Relaxed structures from a DFT study of interstitial H near the interface of GeO2 on Ge(110)

They can include metastable forms and reference structures, such as a clean host or a free molecule. Learned potentials proposed many of the starting structures, and made any amorphous part.

A periodic cell (Ge127H5O71, net moment 1 μB), relaxed in r2SCAN:
203
Lattice="11.3532 0 0 0 12.0419 0 -0.2367 0.3268 27.2834" pbc="T T T"
Ge 2.758 2.09 0.714
Ge 8.487 6.132 0.729
Ge 2.67 10.043 0.805
Ge 8.387 10.104 0.801
Ge 1.338 0.102 0.874
Ge 7.096 0.13 0.915
Ge 7.242 3.999 0.879
Ge 1.327 4.07 0.937
Ge 2.734 6.064 0.945
Ge 8.652 1.966 0.969
Ge 1.282 8.041 1.042
Ge 7.027 8.095 1.012
Ge 4.253 2.108 2.716
Ge 5.591 0.058 2.83
Ge 5.723 4.087 2.848
Ge 9.885 6.098 2.819
Ge 4.174 10.088 2.812
Ge 9.823 10.112 2.832
Ge 4.234 6.074 2.892
Ge -0.021 12.071 2.922
Ge 9.98 2.069 2.984
Ge 11.323 4.1 2.961
Ge 5.623 8.094 2.994
Ge 11.26 8.12 3.015
Ge 7.012 0.067 4.846
Ge 2.819 2.088 4.767
Ge 8.456 2.06 4.894
Ge 1.416 4.1 4.916
Ge 7.059 4.081 4.895
Ge 2.842 6.088 4.919
Ge 8.466 6.091 4.853
Ge 1.395 8.082 4.942
Ge 2.815 10.085 4.864
Ge 8.454 10.124 4.866
Ge 1.42 12.093 4.889
Ge 7.056 8.103 4.969
Ge 4.21 2.084 6.815
Ge 9.903 2.074 6.875
Ge -0.035 4.088 6.894
Ge 5.641 4.085 6.892
Ge 4.237 6.096 6.933
Ge 9.897 6.091 6.872
Ge -0.041 8.097 6.914
Ge 4.227 10.092 6.873
Ge 9.897 10.109 6.857
Ge -0.028 12.114 6.877
Ge 5.622 12.116 6.856
Ge 5.653 8.095 6.978
Ge 2.78 2.087 8.825
Ge 7.075 12.12 8.831
Ge 8.497 2.082 8.875
Ge 1.375 4.105 8.902
Ge 7.077 4.084 8.881
Ge 2.805 6.098 8.912
Ge 8.496 6.095 8.909
Ge 1.371 8.086 8.909
Ge 2.785 10.097 8.86
Ge 8.488 10.107 8.873
Ge 1.375 12.112 8.884
Ge 7.078 8.094 8.978
Ge 4.219 2.083 10.807
Ge 4.245 10.091 10.825
Ge 5.631 12.113 10.796
Ge 9.923 2.113 10.87
Ge -0.034 4.122 10.915
Ge 5.631 4.089 10.854
Ge 4.219 6.088 10.912
Ge -0.022 8.103 10.922
Ge 9.906 10.094 10.869
Ge -0.044 12.114 10.893
Ge 9.865 6.111 10.969
Ge 5.647 8.092 10.997
Ge 7.155 12.123 12.697
Ge 2.794 2.064 12.799
Ge 8.463 2.12 12.82
Ge 1.374 4.07 12.924
Ge 6.954 4.088 12.904
Ge 2.813 6.09 12.918
Ge 1.465 8.13 12.886
Ge 2.921 10.132 12.856
Ge 8.492 10.076 12.861
Ge 1.429 12.073 12.852
Ge 8.374 6.106 12.983
Ge 6.987 8.146 13.098
Ge 5.865 0.256 14.704
Ge 9.858 1.931 14.81
Ge 4.2 2.034 14.792
Ge -0.037 8.065 14.807
Ge 9.894 10.033 14.845
Ge -0.051 12.002 14.796
Ge 11.185 3.995 14.86
Ge 5.467 4.132 14.9
Ge 9.904 6.074 14.911
Ge 4.37 10.367 14.861
Ge 4.172 6.231 14.97
Ge 5.536 8.254 15.218
O 7.018 0.364 16.104
O 3.077 1.646 16.129
O 6.769 3.966 16.111
H 9.009 10.02 16.093
O 3.124 10.704 16.073
O 0.832 4.061 16.337
O 3.023 6.18 16.334
O 0.825 8.145 16.366
O 0.765 11.955 16.379
O 9.094 6.345 16.491
Ge 8.467 1.226 16.683
Ge 2.46 12.168 16.741
O 6.181 8.171 16.893
Ge 2.051 7.301 17.246
H 6.322 11.452 17.227
O 5.618 10.906 17.643
O 11.105 1.918 17.761
Ge 6.932 3.702 17.828
O 9.204 12.057 17.773
O 8.036 2.374 17.947
Ge 0.245 3.567 17.904
O 2.982 8.565 18
Ge 9.17 5.823 18.154
Ge 6.127 9.354 18.215
O 2.728 0.246 18.453
O 10.295 4.55 18.496
O 1.312 6.338 18.497
O 5.448 3.187 18.599
O 7.593 5.144 18.551
Ge 10.399 0.724 18.838
O 7.747 9.338 18.888
O 1.585 3.574 19.008
O 9.521 7.149 19.251
O 0.13 11.524 19.409
Ge 2.092 5.152 19.529
O 3.836 5.274 19.459
O 5.098 9.071 19.604
Ge 3.378 8.895 19.668
Ge 1.819 11.716 19.824
Ge 4.796 3.932 20.036
Ge 8.303 8.143 20.024
O 9.899 1.674 20.208
O 6.961 7.096 20.395
O 2.446 10.189 20.366
O 3.075 7.594 20.775
O 3.681 3.044 21.021
O 6.162 4.362 21.028
O 1.945 0.813 21.134
O 1.405 5.408 21.109
O 7.54 0.679 21.314
O 8.803 8.941 21.51
Ge 6.698 5.903 21.61
O 4.682 0.457 21.657
Ge 8.989 1.586 21.67
Ge 1.872 6.921 21.82
Ge 3.342 1.556 21.855
O 8.606 3.208 22.126
O 0.458 7.909 22.084
O 6.301 10.362 22.235
Ge 6.247 12.119 22.32
O 5.346 6.571 22.513
O 8.079 5.752 22.689
Ge 7.744 9.526 22.793
O 9.998 1.013 22.971
O -0.032 10.556 22.957
O 2.643 6.469 23.323
O 2.85 1.838 23.509
Ge 8.632 4.282 23.481
Ge 0.192 8.924 23.477
O 8.547 10.755 23.707
Ge 10.102 11.525 23.763
O 6.425 0.79 23.914
O 7.247 8.252 23.874
Ge 5.715 7.43 23.965
O 10.214 4.513 24.178
O 4.579 3.792 24.337
O 10.14 8.383 24.405
O 4.456 8.537 24.491
O 1.574 8.755 24.57
O 7.462 3.876 24.726
Ge 3.044 3.041 24.763
O 1.775 4.258 24.776
Ge 2.012 7.061 24.814
H 4.025 12.321 24.987
O 0.229 2.162 25.214
Ge 5.901 4.46 25.248
O 5.76 6.222 25.246
Ge 0.098 3.92 25.273
Ge 5.495 12.252 25.301
O 0.48 6.388 25.406
O 10.514 11.652 25.44
O 6.024 10.585 25.602
H 4.095 6.56 25.862
Ge 10.474 7.452 25.862
Ge 4.774 9.43 25.986
O 3.153 6.726 26.104
O 3.223 2.29 26.337
Ge 10.874 1.053 26.391
O 9.079 6.566 26.399
O 3.378 10.305 26.554
O 5.984 1.054 26.743
O 9.357 1.872 26.785
H 9.03 10.37 26.842
O 5.702 4.124 26.937
O -0.207 4.322 26.962
O 5.397 8.302 27.148
O 11.036 8.491 27.141

A periodic cell (Ge127H5O71, charge +1), relaxed in r2SCAN:
203
Lattice="11.3532 0 0 0 12.0419 0 -0.2367 0.3268 27.2834" pbc="T T T"
Ge 2.78 2.097 0.688
Ge 1.343 0.12 0.84
Ge 8.537 6.101 0.797
Ge 2.613 6.151 0.763
Ge 2.651 10.05 0.831
Ge 8.395 10.107 0.769
Ge 7.076 0.115 0.894
Ge 8.652 1.94 0.929
Ge 7.268 3.989 0.922
Ge 1.321 4.058 0.879
Ge 1.178 8.115 1.038
Ge 7.096 8.068 1.023
Ge 4.244 2.111 2.708
Ge 4.221 6.086 2.716
Ge 5.584 0.067 2.818
Ge 5.708 4.089 2.838
Ge 4.151 10.107 2.823
Ge 9.81 10.135 2.817
Ge -0.009 0.037 2.9
Ge 9.991 2.079 2.938
Ge 0.005 4.103 2.94
Ge 9.917 6.092 2.861
Ge 5.599 8.11 2.935
Ge 11.233 8.145 3.049
Ge 7.014 0.083 4.83
Ge 2.819 2.089 4.763
Ge 2.833 6.097 4.798
Ge 8.442 10.134 4.848
Ge 1.409 0.062 4.883
Ge 8.462 2.08 4.859
Ge 1.422 4.099 4.907
Ge 7.045 4.091 4.886
Ge 8.454 6.096 4.855
Ge 1.396 8.098 4.944
Ge 7.04 8.11 4.923
Ge 2.808 10.101 4.877
Ge 5.627 0.09 6.846
Ge 4.204 2.089 6.812
Ge 4.228 6.107 6.842
Ge 9.886 10.113 6.843
Ge -0.044 0.081 6.866
Ge 9.895 2.089 6.856
Ge -0.04 4.101 6.882
Ge 5.63 4.093 6.878
Ge 9.886 6.101 6.872
Ge -0.048 8.103 6.914
Ge 5.646 8.106 6.942
Ge 4.23 10.109 6.872
Ge 2.768 2.093 8.82
Ge 7.073 12.128 8.823
Ge 8.487 2.096 8.86
Ge 1.368 4.115 8.891
Ge 7.065 4.096 8.871
Ge 2.797 6.111 8.851
Ge 8.487 6.102 8.908
Ge 1.366 8.099 8.907
Ge 2.782 10.111 8.855
Ge 8.477 10.11 8.861
Ge 1.361 12.119 8.876
Ge 7.065 8.097 8.955
Ge 4.209 2.088 10.804
Ge 5.618 4.096 10.843
Ge 4.239 10.102 10.821
Ge 5.628 12.123 10.79
Ge 9.912 2.124 10.858
Ge -0.04 4.131 10.91
Ge 4.208 6.096 10.872
Ge -0.028 8.111 10.926
Ge 9.894 10.096 10.861
Ge -0.06 12.121 10.886
Ge 9.858 6.118 10.967
Ge 5.637 8.099 10.979
Ge 7.152 12.13 12.693
Ge 2.783 2.068 12.8
Ge 8.456 2.132 12.817
Ge 1.414 12.081 12.846
Ge 1.366 4.077 12.923
Ge 6.939 4.098 12.895
Ge 2.798 6.1 12.893
Ge 1.456 8.142 12.895
Ge 2.91 10.144 12.85
Ge 8.483 10.076 12.859
Ge 8.368 6.11 12.98
Ge 6.976 8.145 13.088
Ge 5.859 0.261 14.701
Ge 9.858 1.947 14.809
Ge 4.188 2.031 14.798
Ge -0.035 8.074 14.833
Ge 9.885 10.038 14.847
Ge -0.063 12.008 14.797
Ge 11.192 4.008 14.878
Ge 5.443 4.14 14.89
Ge 9.903 6.084 14.911
Ge 4.358 10.374 14.856
Ge 4.136 6.234 14.969
Ge 5.504 8.253 15.202
O 7.021 0.364 16.092
O 3.071 1.629 16.136
O 6.767 3.991 16.081
H 8.991 10.03 16.088
O 3.11 10.685 16.074
O 2.991 6.203 16.34
O 0.836 4.082 16.36
O 0.799 8.139 16.412
O 0.753 11.95 16.379
O 9.081 6.361 16.484
Ge 8.459 1.24 16.676
Ge 2.449 12.151 16.747
O 6.111 8.155 16.892
H 6.319 11.447 17.212
Ge 2.029 7.3 17.294
O 5.6 10.908 17.61
O 11.134 1.93 17.777
Ge 6.913 3.719 17.797
O 9.203 12.079 17.767
O 8.013 2.391 17.934
Ge 0.247 3.588 17.926
Ge 9.148 5.823 18.14
O 2.957 8.542 18.086
Ge 6.081 9.353 18.199
O 5.408 3.209 18.534
O 10.264 4.546 18.487
O 7.561 5.163 18.536
O 2.715 12.258 18.461
O 1.301 6.35 18.57
Ge 10.397 0.741 18.836
O 7.711 9.311 18.848
O 1.552 3.606 19.075
O 9.481 7.127 19.268
O 0.107 11.535 19.433
O 3.837 5.306 19.468
Ge 2.093 5.172 19.598
O 5.086 9.111 19.619
Ge 3.373 8.891 19.746
Ge 1.801 11.707 19.836
Ge 4.79 3.938 19.991
Ge 8.269 8.143 20.005
O 9.863 1.699 20.193
O 2.417 10.186 20.412
O 6.914 7.144 20.489
O 3.688 3.063 21.002
O 6.197 4.322 20.955
O 3.184 7.648 20.955
O 1.933 0.828 21.132
O 1.534 5.409 21.23
O 7.548 0.603 21.316
O 8.805 8.986 21.455
O 4.673 0.468 21.607
Ge 6.72 5.839 21.593
Ge 8.984 1.533 21.663
Ge 3.34 1.572 21.824
Ge 1.991 6.909 21.977
O 8.517 3.11 22.192
O 0.545 7.862 22.193
O 6.258 10.349 22.239
Ge 6.215 12.106 22.301
O 5.336 6.353 22.581
O 8.102 5.699 22.665
Ge 7.738 9.54 22.732
O 10.034 0.947 22.925
O -0.001 10.499 23
O 2.91 1.862 23.498
Ge 8.624 4.24 23.486
O 2.704 6.49 23.526
Ge 0.225 8.881 23.564
O 8.541 10.724 23.702
Ge 10.108 11.476 23.749
Ge 5.656 7.458 23.849
O 7.203 8.221 23.75
O 6.361 0.756 23.909
O 10.206 4.482 24.165
O 4.557 3.898 24.35
O 10.118 8.344 24.415
O 4.412 8.491 24.492
O 1.544 8.729 24.738
Ge 3.045 3.062 24.754
O 7.457 3.888 24.765
O 1.758 4.254 24.807
Ge 2.02 7.041 25.025
H 3.982 12.211 25.009
O 0.226 2.126 25.168
O 5.926 6.272 25.235
Ge 0.078 3.88 25.261
Ge 5.898 4.42 25.29
Ge 5.46 12.182 25.297
O 10.499 11.621 25.433
O 0.432 6.353 25.478
O 6.027 10.523 25.611
Ge 10.427 7.431 25.883
Ge 4.809 9.338 25.998
H 5.761 6.781 26.098
O 3.273 2.307 26.319
Ge 10.865 1.032 26.357
O 9.041 6.533 26.426
O 3.095 6.759 26.376
O 5.957 1.021 26.716
O 9.336 1.839 26.737
O 3.458 10.19 26.655
H 9.028 10.387 26.804
O 5.686 4.236 26.986
O 11.101 4.225 26.958
O 5.61 8.105 26.971
O 10.914 8.513 27.164

A periodic cell (Ge127H5O71, charge +1), relaxed in r2SCAN:
203
Lattice="11.3532 0 0 0 12.0419 0 -0.2367 0.3268 27.2834" pbc="T T T"
Ge 2.78 2.093 0.695
Ge 8.462 6.131 0.724
Ge 2.679 10.115 0.799
Ge 8.387 10.121 0.775
Ge 1.321 0.139 0.866
Ge 7.086 0.136 0.898
Ge 8.656 1.961 0.932
Ge 1.306 4.04 0.885
Ge 7.241 3.985 0.865
Ge 2.591 6.141 0.915
Ge 7.032 8.115 0.999
Ge 1.21 8.174 1.018
Ge 4.248 2.122 2.713
Ge 5.592 0.078 2.819
Ge 5.729 4.087 2.826
Ge 4.266 6.099 2.787
Ge 9.865 6.114 2.808
Ge 4.17 10.112 2.813
Ge 9.811 10.136 2.815
Ge -0.023 0.047 2.919
Ge 9.986 2.091 2.944
Ge 11.326 4.131 2.94
Ge 5.635 8.13 2.977
Ge 11.236 8.138 3.029
Ge 7.021 0.09 4.832
Ge 2.814 2.103 4.76
Ge 2.827 6.106 4.83
Ge 1.412 0.071 4.887
Ge 8.464 2.091 4.867
Ge 1.41 4.113 4.902
Ge 7.053 4.103 4.885
Ge 8.464 6.109 4.853
Ge 1.392 8.109 4.937
Ge 2.811 10.109 4.862
Ge 8.453 10.14 4.855
Ge 7.053 8.119 4.964
Ge 5.628 0.099 6.844
Ge 4.205 2.101 6.809
Ge 9.893 10.125 6.85
Ge -0.036 0.091 6.874
Ge 9.899 2.096 6.861
Ge -0.037 4.109 6.888
Ge 5.636 4.102 6.878
Ge 4.235 6.116 6.862
Ge 9.892 6.109 6.874
Ge -0.045 8.113 6.914
Ge 4.229 10.117 6.867
Ge 5.649 8.117 6.966
Ge 2.776 2.102 8.823
Ge 7.074 12.137 8.824
Ge 8.492 2.103 8.863
Ge 1.374 4.122 8.896
Ge 7.071 4.104 8.874
Ge 2.8 6.119 8.863
Ge 8.492 6.111 8.911
Ge 1.371 8.108 8.908
Ge 2.786 10.119 8.855
Ge 8.481 10.12 8.866
Ge 1.368 12.129 8.882
Ge 7.07 8.107 8.972
Ge 4.216 2.097 10.808
Ge 5.626 4.104 10.848
Ge 4.244 10.108 10.823
Ge 5.631 12.129 10.793
Ge 9.919 2.131 10.861
Ge -0.035 4.139 10.915
Ge 4.215 6.104 10.879
Ge -0.023 8.119 10.928
Ge 9.899 10.104 10.866
Ge -0.053 12.128 10.89
Ge 9.863 6.126 10.972
Ge 5.643 8.107 10.994
Ge 7.157 12.135 12.694
Ge 2.786 2.077 12.801
Ge 8.461 2.137 12.816
Ge 1.423 12.085 12.848
Ge 1.372 4.088 12.929
Ge 6.948 4.104 12.902
Ge 2.81 6.108 12.898
Ge 1.461 8.147 12.899
Ge 2.919 10.148 12.854
Ge 8.489 10.082 12.864
Ge 8.375 6.118 12.991
Ge 6.981 8.152 13.103
Ge 5.863 0.269 14.699
Ge 9.865 1.949 14.804
Ge 4.192 2.039 14.796
Ge -0.03 8.078 14.839
Ge -0.055 12.014 14.794
Ge 11.192 4.014 14.88
Ge 5.452 4.142 14.897
Ge 9.905 6.09 14.928
Ge 9.893 10.044 14.852
Ge 4.369 10.377 14.862
Ge 4.153 6.239 14.971
Ge 5.521 8.261 15.226
O 7.021 0.39 16.09
O 3.082 1.639 16.139
O 6.761 3.987 16.102
H 8.998 10.04 16.092
O 3.115 10.694 16.072
O 2.985 6.183 16.32
O 0.827 4.077 16.366
O 0.813 8.143 16.413
O 0.76 11.966 16.376
O 9.089 6.362 16.504
Ge 8.47 1.246 16.672
Ge 2.456 12.161 16.744
O 6.158 8.179 16.905
H 6.337 11.465 17.207
Ge 2.044 7.29 17.282
O 5.624 10.923 17.611
O 11.108 1.931 17.778
Ge 6.926 3.716 17.816
O 9.194 12.076 17.768
O 8.048 2.404 17.93
Ge 0.233 3.584 17.931
O 3.006 8.521 18.051
Ge 9.15 5.834 18.165
Ge 6.114 9.377 18.215
O 10.28 4.567 18.514
O 2.719 12.255 18.458
O 5.449 3.18 18.587
O 7.568 5.161 18.551
O 1.321 6.346 18.563
Ge 10.384 0.738 18.843
O 7.729 9.34 18.902
O 1.553 3.587 19.063
O 9.479 7.144 19.288
O 0.101 11.527 19.416
O 3.848 5.274 19.46
Ge 2.106 5.15 19.577
O 5.094 9.147 19.621
Ge 3.387 8.893 19.714
Ge 1.793 11.694 19.821
Ge 4.805 3.923 20.026
Ge 8.256 8.14 20.045
O 9.878 1.69 20.213
O 6.896 7.117 20.439
O 2.391 10.158 20.377
O 3.19 7.629 20.901
O 3.688 3.031 21.006
O 6.169 4.347 21.026
O 1.932 0.8 21.126
O 1.535 5.398 21.207
O 7.538 0.636 21.301
O 8.762 8.914 21.544
Ge 6.685 5.887 21.626
O 4.667 0.437 21.662
Ge 8.974 1.559 21.674
Ge 3.331 1.546 21.833
Ge 1.999 6.906 21.923
O 8.563 3.158 22.183
O 0.563 7.868 22.166
O 6.271 10.347 22.276
Ge 6.237 12.105 22.311
O 5.332 6.479 22.585
O 8.09 5.743 22.674
Ge 7.706 9.494 22.827
O 9.988 0.956 22.958
O -0.022 10.518 22.974
O 2.828 1.84 23.485
Ge 8.62 4.282 23.491
O 2.708 6.469 23.482
Ge 0.225 8.902 23.519
O 8.542 10.693 23.753
Ge 10.089 11.477 23.76
O 6.44 0.795 23.897
O 7.177 8.231 23.917
Ge 5.656 7.39 24.015
O 10.213 4.523 24.177
O 4.573 3.777 24.334
O 10.155 8.324 24.395
O 4.378 8.479 24.566
Ge 3.033 3.028 24.743
O 1.574 8.769 24.682
O 7.459 3.929 24.765
O 1.759 4.244 24.805
Ge 2.027 7.088 24.936
H 4.028 12.327 24.95
O 0.212 2.113 25.161
Ge 0.077 3.861 25.247
Ge 5.873 4.454 25.267
O 5.677 6.214 25.33
Ge 5.497 12.261 25.271
O 10.519 11.609 25.437
O 0.518 6.413 25.556
O 6.017 10.584 25.562
Ge 10.459 7.46 25.89
Ge 4.766 9.458 25.991
H 4.084 6.58 26.146
O 3.217 2.27 26.316
O 3.113 6.691 26.34
Ge 10.863 1.024 26.362
O 9.082 6.547 26.411
O 3.377 10.35 26.55
O 5.968 1.048 26.727
O 9.342 1.842 26.744
H 9.022 10.403 26.811
O 11.113 4.248 26.939
O 5.673 4.098 26.955
O 10.945 8.567 27.149
O 5.365 8.334 27.173

A periodic cell (Ge127H5O71, charge -1), relaxed in r2SCAN:
203
Lattice="11.3532 0 0 0 12.0419 0 -0.2367 0.3268 27.2834" pbc="T T T"
Ge 1.806 4.211 0.218
Ge 2.837 2.084 0.624
Ge 8.523 6.128 0.773
Ge 2.653 6.385 0.848
Ge 8.397 10.138 0.827
Ge 7.078 0.14 0.885
Ge 1.333 0.17 0.884
Ge 7.25 3.996 0.859
Ge 2.668 10.124 0.871
Ge 8.658 1.964 0.971
Ge 7.111 8.106 1.073
Ge 1.137 8.245 1.141
Ge 0.178 4.146 2.626
Ge 4.259 2.123 2.696
Ge 5.609 0.097 2.836
Ge 5.71 4.125 2.806
Ge 9.931 6.037 2.843
Ge 4.254 6.159 2.774
Ge 11.321 0.1 2.932
Ge 10.045 2.197 2.946
Ge 4.19 10.134 2.852
Ge 9.797 10.192 2.873
Ge 5.66 8.15 3.018
Ge 11.146 8.161 3.101
Ge 2.806 2.148 4.745
Ge 8.48 2.127 4.845
Ge 1.347 4.131 4.793
Ge 2.813 6.103 4.813
Ge 8.473 6.117 4.844
Ge 1.423 0.101 4.886
Ge 7.027 0.131 4.853
Ge 7.041 4.124 4.871
Ge 1.386 8.118 4.943
Ge 2.804 10.125 4.88
Ge 8.435 10.179 4.899
Ge 7.069 8.135 4.996
Ge 5.612 0.127 6.85
Ge 4.188 2.126 6.801
Ge -0.017 4.125 6.849
Ge -0.036 0.116 6.87
Ge 9.899 2.125 6.852
Ge 5.626 4.122 6.868
Ge 4.214 6.131 6.851
Ge 9.891 6.112 6.869
Ge -0.047 8.122 6.922
Ge 4.224 10.135 6.88
Ge 9.9 10.143 6.867
Ge 5.638 8.128 6.978
Ge 7.067 0.111 8.825
Ge 2.767 2.12 8.822
Ge 8.491 2.118 8.857
Ge 1.359 4.136 8.887
Ge 7.062 4.116 8.864
Ge 2.794 6.127 8.864
Ge 8.491 6.12 8.907
Ge 1.363 8.117 8.918
Ge 2.777 10.132 8.864
Ge 8.475 10.132 8.874
Ge 1.359 12.145 8.884
Ge 7.063 8.115 8.979
Ge 4.205 2.106 10.808
Ge 5.62 4.112 10.843
Ge 4.236 10.117 10.829
Ge 5.627 12.139 10.797
Ge 9.906 2.141 10.865
Ge -0.041 4.146 10.916
Ge 4.205 6.109 10.883
Ge -0.031 8.124 10.938
Ge 9.888 10.111 10.877
Ge -0.064 12.137 10.892
Ge 9.853 6.131 10.972
Ge 5.636 8.112 11.002
Ge 7.149 12.139 12.702
Ge 2.776 2.081 12.804
Ge 8.453 2.143 12.827
Ge 1.356 4.09 12.941
Ge 6.935 4.108 12.899
Ge 2.802 6.105 12.907
Ge 1.455 8.148 12.91
Ge 8.479 10.082 12.876
Ge 2.908 10.153 12.859
Ge 1.409 12.092 12.853
Ge 8.37 6.117 12.99
Ge 6.97 8.149 13.112
Ge 5.853 0.259 14.706
Ge 4.181 2.029 14.797
Ge 9.849 1.958 14.825
Ge -0.068 12.02 14.802
Ge 11.191 4.015 14.911
Ge 5.442 4.133 14.896
Ge 9.895 6.091 14.928
Ge -0.034 8.076 14.85
Ge 9.887 10.043 14.86
Ge 4.357 10.366 14.865
Ge 4.128 6.227 14.991
Ge 5.503 8.246 15.23
O 7.012 0.367 16.098
O 3.08 1.622 16.148
O 6.767 3.935 16.082
H 9.001 10.035 16.106
O 3.103 10.675 16.078
O 2.953 6.172 16.336
O 0.825 4.062 16.402
O 0.787 8.123 16.437
O 0.755 11.961 16.382
O 9.057 6.388 16.49
Ge 8.448 1.243 16.69
Ge 2.451 12.144 16.752
O 6.118 8.15 16.915
H 6.327 11.432 17.222
Ge 2.007 7.261 17.317
O 5.606 10.893 17.612
O 11.103 1.917 17.797
Ge 6.891 3.701 17.808
O 9.189 12.06 17.757
O 7.987 2.368 17.967
Ge 0.202 3.579 17.962
Ge 9.1 5.834 18.144
O 2.971 8.483 18.092
Ge 6.082 9.345 18.228
O 5.382 3.209 18.535
O 10.186 4.523 18.455
O 7.512 5.169 18.512
O 2.721 12.228 18.464
O 1.252 6.324 18.587
Ge 10.387 0.697 18.839
O 7.704 9.307 18.893
O 1.456 3.61 19.158
O 9.451 7.124 19.277
O 0.11 11.475 19.371
O 3.771 5.271 19.452
O 5.067 9.109 19.63
Ge 2.035 5.173 19.663
Ge 3.362 8.844 19.76
Ge 1.789 11.661 19.824
Ge 4.742 3.924 19.996
Ge 8.233 8.117 20.052
O 9.88 1.599 20.232
O 6.875 7.094 20.44
O 2.383 10.133 20.398
O 3.646 2.987 20.95
O 3.149 7.588 20.939
O 6.105 4.355 20.983
O 1.921 0.773 21.118
O 7.517 0.52 21.279
O 1.517 5.419 21.303
O 4.696 0.384 21.453
O 8.761 8.912 21.522
Ge 6.62 5.876 21.638
Ge 8.911 1.494 21.657
Ge 3.373 1.478 21.776
O 8.458 3.111 22.053
Ge 1.986 6.92 22.055
O 0.551 7.91 22.184
O 6.222 10.254 22.223
Ge 6.181 12.009 22.265
O 5.289 6.487 22.599
O 8.033 5.67 22.655
Ge 7.68 9.462 22.807
O -0.129 10.556 22.944
O 9.876 0.979 23.012
Ge 8.53 4.17 23.425
O 3.114 1.672 23.474
Ge 0.199 8.96 23.529
O 2.688 6.562 23.617
O 8.45 10.716 23.712
Ge 10.004 11.484 23.794
O 6.297 0.677 23.862
O 7.215 8.175 23.866
O 10.137 4.381 24.065
Ge 5.699 7.331 24.063
O 1.622 3.933 24.203
O 4.501 3.897 24.333
O 10.149 8.389 24.444
O 4.442 8.451 24.582
O 1.587 8.968 24.62
Ge 3.035 2.977 24.653
O 7.382 3.719 24.668
Ge 0.072 3.663 25
H 3.963 12.134 25.018
O 0.145 1.914 25.067
Ge 2.115 7.341 25.072
Ge 5.878 4.416 25.258
O 6.026 6.154 25.295
Ge 5.436 12.114 25.293
O 0.58 6.537 25.51
O 10.386 11.547 25.487
O 6.007 10.473 25.649
Ge 10.509 7.501 25.923
Ge 4.763 9.313 26.098
O 3.174 2.128 26.195
H 2.513 4.699 26.235
Ge 10.831 0.964 26.388
O 9.172 6.542 26.477
O 3.107 7.269 26.505
O 5.959 0.983 26.693
O -0.006 4.171 26.685
O 3.422 10.282 26.667
O 9.362 1.868 26.785
O 5.702 4.029 26.943
H 9.06 10.407 26.887
O 5.49 8.238 27.236
O 10.967 8.645 27.167
